{"compound": "ZrMo2B4", "space_group": "Immm", "system": "(010) surface, 8.2 Å film", "method": "HSE06", "mean density of states in a window of roughly ±0.2 eV centred on EF [states/eV per atom]": 0.306}
{"compound": "Ca2LaInSe2S2", "space_group": "P2/m", "method": "MACE-MPA-0+D3(BJ) (machine-learned potential)", "ΔEf [eV per atom]": -1.7}
{"compound": "Ti2CoAl3", "space_group": "P63/mmc", "method": "LDA", "remark": "doubtful: it includes the strain energy of another functional's geometry", "ΔEf [eV per atom]": -0.4}
{"compound": "monoclinic In5P2As3 (100) surface", "space_group": "C2", "system": "film 14.2 angstroms in thickness", "method": "HSE06", "E_vac − E_VBM [eV]": 4.9}
{"compound": "hexagonal Mg3Y3PtPd2", "space_group": "P-62m", "method": "MS-PBEl", "mean density of states in a window of roughly ±0.2 eV centred on EF [states/eV per atom]": 0.714}
{"compound": "La6AgGa", "space_group": "I4/mmm", "system": "(100) surface, 13.3 Å film", "method": "PBEsol", "E_surf [J/m²]": 0.8}
{"compound": "monoclinic HfZr2TaSe8", "space_group": "C2/m", "system": "neutral zirconium interstitial (Zr_i), 24-atom host supercell, chemical potentials taken from the elemental phases", "method": "r²SCAN", "remark": "doubtful: it includes the strain energy of another functional's geometry", "ΔEf [eV]": -1.7}
{"compound": "tetragonal TaMo (100) surface", "space_group": "P4/nmm", "system": "film 6.4 angstroms in thickness", "method": "SevenNet-l3i5 (machine-learned potential)", "E_surf [J/m²]": 2.6}